DFT results

## orthorhombic rubidium dimolybdate [#64]
r2SCAN meta-GGA results
E_f: -2.2 eV per atom

## trigonal NaSr₂Ta₃O₉ [#165]
r2SCAN meta-GGA results
E_f: -3.1 eV per atom

## Cu4Au2Be2Te3 [P-4m2]
r2SCAN meta-GGA results
E_f: -0.1 eV per atom

## cubic Na₁₆In₄SnTe₁₂ [#197]
HSE06 hybrid DFT results
E_f: -0.8 eV per atom

## hexagonal ScNi₂Si [#194]
r2SCAN meta-GGA results
E_f: -0.8 eV per atom

## orthorhombic Bi₂MgO₂F₄ [#61]
HSE06 hybrid DFT results
E_f: -2.4 eV per atom

## trigonal ordered InSb₀.₁₂₅P₀.₈₇₅ [#156]
r²SCAN+rVV10 results
E_f: -0.3 eV per atom

## rhombohedral ordered K₀.₅Na₀.₅Cl [#166]
r²SCAN+rVV10 results
E_f: -2.2 eV per atom

## antiperovskite Sr3SbN [Pm-3m]
r²SCAN+rVV10 results
E_f: -1.2 eV per atom

## trigonal Bi₂Sn₂Se₅ [#164]
HSE06+D3 results
E_f: -0.4 eV per atom

## BeCP2 [I-42d]
r²SCAN+rVV10 results
E_f: 0.0 eV per atom

## tetragonal ordered In₀.₅Ga₀.₅ [#123]
r²SCAN+rVV10 results
E_f: 0.1 eV per atom

## cubic Pb₇GeTe₈ [#225]
r²SCAN+rVV10 results
E_f: -0.4 eV per atom

## monoclinic Sr₂La₃Nb₃O₁₄ [#5]
HSE06 hybrid DFT results
E_f: -3.2 eV per atom

## rhombohedral WAs₂Te₂ [#160]
r²SCAN+D4 results
E_f: -0.1 eV per atom

## rhombohedral MgHf₂N₂S₂ [#166]
rev-vdW-DF2 results
E_f: -1.8 eV per atom

## orthorhombic Li₂Ti₃Pd₂AuInAl₂ [#44]
B3LYP results
E_f: -0.6 eV per atom

## orthorhombic KMgP₇ [#19]
r2SCAN meta-GGA results
E_f: -0.4 eV per atom

## rhombohedral LiAuGe₂Cl₆ [#148]
r2SCAN meta-GGA results
E_f: -1.0 eV per atom

## monoclinic GeOF₂ [#15]
HSE06 hybrid DFT results
E_f: -2.1 eV per atom

## As2O5 [C2/c]
HSE06 hybrid DFT results
E_f: -1.0 eV per atom
expt.: As2O5 (amorphous): formation enthalpy = -925 kJ/mol (298.15 K)

## HfNbO3N [P21]
HSE06 hybrid DFT results
E_f: -2.7 eV per atom

## monoclinic lanthanum selenite [#9]
r2SCAN meta-GGA results
E_f: -2.0 eV per atom
expt.: La2(SeO3)3 (Pnma): formation enthalpy = -2852.2 kJ/mol (298 K)

## rhombohedral BiGaO₃ [#161]
r²SCAN+U results
E_f: -1.7 eV per atom